Within r2SCAN, rhombohedral Ga3Pu is found to have a DOS at the Fermi level of 0.58 per eV per atom.

SbAsP2 (space group R3m) was studied in r²SCAN+rVV10, where its DOS at the Fermi level equals 0.14 per eV per atom.

intermetallic YScInGa (space group F-43m) was studied in r2SCAN, where its DOS at the Fermi level equals 0.48 per eV per atom.

Within r2SCAN, Ti2CS (space group P63/mmc) is found to have a DOS at the Fermi level of 0.24 per eV per atom.

intermetallic CaAuInGa (space group Cmc21) was studied in r2SCAN, where its DOS at the Fermi level equals 0.26 per eV per atom.

ErRh3B2 (space group P6/mmm) was studied in r2SCAN, where its DOS at the Fermi level equals 0.36 per eV per atom.

the calcium cobalt phosphide CaCo6P4 (space group P-6m2) was studied in r2SCAN, where its DOS at the Fermi level equals 0.39 per eV per atom.

Within r2SCAN, intermetallic ZrTaFe (space group Imma) is found to have a DOS at the Fermi level of 0.58 per eV per atom.

intermetallic LaIn7 (space group Fm-3m) was studied in r2SCAN, where its DOS at the Fermi level equals 0.52 per eV per atom.

Y2MnCo3Ge4 (space group P-4m2) was studied in r2SCAN, where its DOS at the Fermi level equals 0.53 per eV per atom.

Sr2GeTeSe5 (space group Cmc21) was studied in r²SCAN+rVV10, where its DOS at the Fermi level equals 0.11 per eV per atom.

Within r2SCAN, intermetallic La3Pd2Al9 (space group Immm) is found to have a DOS at the Fermi level of 0.33 per eV per atom.